RPBE on r2SCAN geometries predicts that Pt impurity in orthorhombic ZrSi2 (Cmcm) (rich limits from the elemental reference phases or the onset of spontaneous vacancy formation, neglecting secondary compound phases) (remark: the same calculation in r2SCAN missed its lab check; this route is in doubt) has a Q (V_Zr mechanism, equilibrium, Zr-rich, from the most stable site) of 10.14 eV and a Q (V_Zr mechanism, equilibrium, Si-rich, from the most stable site) of 5.99 eV. GGA-PBEsol predicts that Ga-V co-doped m-ZrO2 (P21/c), 3.12 cat% Ga and 3.12 cat% V (cell and ions relaxed to zero stress, single Zr30GaVO64 SQS cell) (remark: not checked against measurements) has a computed Eg (counting any defect levels) of 1.82 eV. G0W0@ωB97X-D3(BJ)//ωB97X-D3(BJ) gives gaseous MoF3Cl (name: chlorotrifluoromolybdenum) (remark: not checked against measurements) a binding energy of occupied level 7, counted from the highest, with levels of like energy grouped of 16.1 eV, a binding energy of occupied level 8, counted from the highest, with levels of like energy grouped of 16.8 eV, a binding energy of occupied level 9, counted from the highest, with levels of like energy grouped of 16.9 eV, a binding energy of occupied level 10, counted from the highest, with levels of like energy grouped of 17.3 eV, a binding energy of occupied level 11, counted from the highest, with levels of like energy grouped of 25.3 eV and a binding energy of occupied level 12, counted from the highest, with levels of like energy grouped of 36.5 eV. HSE06 ΔSCF on r2SCAN+rVV10 geometries predicts that an N atom (in C8H24N4Ta; bonded to 2 C and Ta, and to Hf of the surface) of the adsorbed product of the step O-H* + Ta(NMe2)5 → O-Ta(NMe2)4* + HNMe2 on hydroxylated monoclinic HfO2(-111), with 2.3 terminal OH and 2.3 bridging OH per nm² (coverage 0.76 per nm²) (remark: its lab check passed, but had no case like this; the product may have lower forms) has an EB(N 1s) (adsorbate-free surface E_vac = 0, calibrated to one experimental line) of 402.90 eV. G0W0@ωB97X-D3(BJ)//ωB97X-D3(BJ) predicts that gaseous SeMePh (name: methyl(phenyl)selenium) (remark: not checked against measurements) has a binding energy of occupied level 16, counted from the highest, with levels of like energy grouped of 20.8 eV, a binding energy of occupied level 17, counted from the highest, with levels of like energy grouped of 23.2 eV, a binding energy of occupied level 18, counted from the highest, with levels of like energy grouped of 23.6 eV, a binding energy of occupied level 19, counted from the highest, with levels of like energy grouped of 24.4 eV and a binding energy of occupied level 20, counted from the highest, with levels of like energy grouped of 26.5 eV. r2SCAN ΔSCF on r2SCAN+rVV10 geometries predicts that a surface Ru atom (bonded to H and 9 Ru, and to Si of the adsorbate; 1.1 Å below the adsorbate-free surface's top heavy atom) beside reacted SiH2(NEt2)2 (split into C8H20N2Si (on O and Ru) and 2 × H (on Ru)) on Ru(0001), with a quarter layer of O in hcp hollows (2×2) (coverage 0.57 per nm²) (remark: its lab check passed, but had no case like this; other products may be lower) has a Ru 3d5/2 BE (vs. EF, one-point calibration to experiment) of 279.90 eV, a Ru 3d5/2 core-level shift with respect to the substrate line of -0.09 eV, a Ru 3d5/2 initial-state shift vs. the substrate line of -0.18 eV and a relaxation contribution to the Ru 3d5/2 chemical shift with respect to the substrate peak of 0.09 eV. rev-vdW-DF2//r2SCAN+rVV10 predicts that the reaction Ta(NMe2)5 → Ta(NMe2)4* + NMe2* (dissociative adsorption) on pristine α-quartz SiO2(0001) reconstructed to close the surface with siloxane bridges (simulation cell of area 1.44 nm²) (remark: r2SCAN+rVV10 missed its lab check on barriers; may be largely strain) has an activation energy Ea measured from the adsorbed state of 3.40 eV, a transition-state energy relative to the separated reactants of 2.78 eV and an overall reaction barrier, taken as the largest uphill energy difference from any earlier to any later state of 3.40 eV. HSE06-D3//r2SCAN+rVV10 predicts that Ta(NMe2)5 adsorbed on Ge(100)-(2×1), with one OH and one H on each dimer, and every OH on the same side of the row (coverage 0.78 per nm², reacted: split into TaC8H25N4O (with OH from the surface, unbound) and C2H6N (on Ge), 1 Ta-N bond opened) (remark: not checked against measurements; other products may be lower) has a ΔE_ads, reactive, from the gas phase (exothermic < 0) of -1.33 eV. PBEsol ΔSCF on r2SCAN+rVV10 geometries gives a Br atom (no bond to the surface; accepting 2 H bonds from O) of reacted HBr (split into Br (with no bond to the surface) and H (on O)) on hydroxylated anatase TiO2(001), with 4.7 terminal OH per nm² (coverage 0.78 per nm²) (remark: not checked against measurements; the real surface's full reconstruction is left out; other products may be lower) a Br 3d5/2 binding energy shift relative to Br bonded to H in gas-phase HBr of -4.44 eV. r2SCAN+rVV10//rev-vdW-DF2 gives H2* + Cl* → HCl* + H* on Al/Co-terminated CoAl(110) with a Cl precoverage of 7.7 per nm² (A = 0.91 nm²) (remark: not checked against measurements; it may split as it lands; the slab's lower magnetic state isn't used) a ΔrE for separately adsorbed species of 0.07 eV. HSE06-D3(BJ)//r2SCAN+rVV10 gives the reaction SiHCl* → SiH* + Cl* (decomposition of an adsorbed fragment; the group's Cl moves to a surface Si atom that is two bonds from its site) bridging the two atoms of one dimer (Si and Si) on otherwise clean Si0.5Ge0.5(001)-2×1, strained to the lattice of Si (−2.0%) (2.36 nm² cell) (remark: r2SCAN+rVV10 missed its lab check on barriers; may be too high, as neighbouring dimers tilt alike at a saddle; one random arrangement of the alloy) an activation energy of 0.76 eV and an activation energy for the back reaction of 0.66 eV. HSE06 at r2SCAN's lattice gives Ga on As's site next to interstitial Li in zinc-blende GaAs (F-43m) (charge 0, Cs but nearly C3v symmetry, local vibrational mode: the 3rd highest of 4) a harmonic frequency calculated in the 64-atom host supercell with one k-point of 363 1/cm.